DFT results

| Formula | Symmetry | System | Functional | Remark | EA [eV] |
|---|---|---|---|---|---|
| Cs₂PoI₆(1 1 1) | No. 225 | 6.8 Å thick film | PBEsol | - | 4.03 |
| SnSiGe₂(0 1 0) | No. 44 | 13.6 Å slab, dangling bonds saturated with H | HSE06 | - | 3.94 |
| SnCa₂O₄(1 0 0) | No. 55 | 14.3 Å thick film | HSE12s | - | 3.56 |
| HgCdTe₂ | No. 14 | sheet, 2L | HSE12 | - | 4.11 |
| ZnCdTe₂(0 1 0) | No. 26 | 7.7 Å thick film | HSE12s | - | 3.31 |
| PtLaAs | - | (110) film, slab thickness of about 7 Å, surface indexed in the ordered cell | HSE06 | - | 3.42 |
| IrAsTe(0 0 1) | No. 198 | 9.2 Å thick film | r2SCAN | - | 4.69 |
| WCs₂O₂F₄(0 1 0) | No. 12 | 6.1 Å thick film | HISS | - | 1.88 |
| stannite InZn₂CuS₄(1 0 0) | - | 13.6 Å thick film | HISS | - | 3.33 |
| Sb₂STe₂ | - | sheet | HSE06 | doubtful | 4.40 |
| Sb₄S₃Se₃ | No. 26 | sheet, 2L | HSE06@PBE | doubtful | 4.22 |
| AgInS2 | Pmn21 | (100) surface, 4.1 Å film | PBEsol | - | 4.02 |